A Mn substitutional on Cd in CdRbCl<sub>3</sub> (Pnma) was studied in hybrid DFT (HSE06), where its E(+1/+2) - E<sub>VBM</sub> equals 0.06 eV, its E<sub>CBM</sub> - E(+1/+2) equals 5.06 eV, its E(0/+1) - E<sub>VBM</sub> equals 1.07 eV and its E<sub>CBM</sub> - E(0/+1) equals 4.04 eV.